DFT results

compound	space group	case	functional	result
HfO$_{9}$Si$_{3}$Tl$_{2}$	P6$_{3}$/m	-	r²SCAN	volume 14 Å³/atom
Ge$_{2}$O$_{6}$Ti	P4$_{2}$/mnm	temperature: 300	r²SCAN	lattice thermal conductivity in its best direction at 300 K by the Boltzmann equation in r2SCAN 20.24 W/(m K); mean lattice thermal conductivity with one isotope of each element at 300 K by the Boltzmann equation in r2SCAN 17.83 W/(m K); share of the heat-carrying phonons' scattering that is by four-phonon collisions at 300 K by the Boltzmann equation in r2SCAN 3.8 %; free path beyond which half of the heat is carried at 300 K by the Boltzmann equation in r2SCAN 48.8 nm; lattice thermal conductivity along a at 300 K by the Boltzmann equation in r2SCAN 15.95 W/(m K); lattice thermal conductivity along b at 300 K by the Boltzmann equation in r2SCAN 15.95 W/(m K)